Within BLYP, CaCuNiP2 (space group I-4m2) is found to have an E_form of -0.66 eV per atom.
Nb2SnO6 (space group P-3m1) was studied in PBEsol, where its E_form equals -2.29 eV per atom.
Within PBE, Pb2ZrTiO6 (space group Pmm2) is found to have an E_form of -2.40 eV per atom.
Within MACE-MPA-0 (machine-learned potential), Na2Ag8Te3Se3 (space group Pmm2) is found to have an E_form of -0.25 eV per atom.
Al3B5As8 (space group P3m1) was studied in PET-OMAD-S (machine-learned potential) (remark: doubtful: it includes the strain energy of another functional's geometry), where its E_form equals 0.22 eV per atom.
Within PET-MAD-S 1.6 (machine-learned potential), Ta3WHfC5 (space group Imm2) is found to have an E_form of -0.63 eV per atom.
Within LDA, LiZr2NiIn (space group Cmmm) is found to have an E_form of -0.27 eV per atom.
Ru5Co (space group P-3m1) was studied in WC, where its E_form equals 0.06 eV per atom.
Within MACE-MPA-0 (machine-learned potential), MnFeRh2 (space group P4/mmm) is found to have an E_form of -0.14 eV per atom.
Within r2SCAN+D4, InGa4AlSb6 (space group R3) is found to have an E_form of -0.20 eV per atom.
Within PBE+U, LiNiVF6 (space group P42nm) is found to have an E_form of -2.95 eV per atom.
In experiments on CaZn5 (P6/mmm), the formation enthalpy is -138.1 kJ/mol (ξ). Within MACE-MPA-0 (machine-learned potential), CaZn5 (space group P6/mmm) is found to have an E_form of -0.23 eV per atom.